Computed values

Cd3BeSe4 (P-43m) | r2SCAN+rVV10 | formation energy from the elements -0.74 eV atom⁻¹
TlLaIn4I4Br4 (I-4) | r²SCAN | formation energy from the elements -1.06 eV atom⁻¹
Rb2Na2Se (R-3m) | r²SCAN | formation energy from the elements -0.68 eV atom⁻¹
Al6Sb4Te3 (Imm2) | r2SCAN+rVV10 | formation energy from the elements -0.34 eV atom⁻¹
NdNOF4 (P21/m) | r2SCAN+rVV10 | formation energy from the elements -2.78 eV atom⁻¹
Ca2ZrN2 (P-3m1) | r²SCAN | formation energy from the elements -1.36 eV atom⁻¹
Rb2PbCl2F2 (Pnma) | r2SCAN+rVV10 | formation energy from the elements -2.38 eV atom⁻¹
α-strontium germanate | r²SCAN | formation energy from the elements -2.52 eV atom⁻¹